compound & symmetry & method & remark & mixing enthalpy with respect to Fm-3m Tl$_2$SCl$_6$ and Fm-3m Tl$_2$SBr$_6$ [meV per atom] \\
\hline
tetragonal Tl$_2$SBr$_5$Cl & No. 107 & r2SCAN & doubtful: the cell and its end members may not have kept one structure & 2.422 \\